Computed values

compound & symmetry & case & functional & result \\
\hline
InNbYC & P6$_3$mc & - & SevenNet-0 (machine-learned potential) & bulk modulus B$_0$ 107 GPa \\
BVSi$_2$ & R3m & at 8 GPa & PBE & DOS within ~0.2 eV of E$_F$ 0.446 states/eV per atom; Fermi velocity averaged over the Fermi surface 4.670 10⁵ m/s \\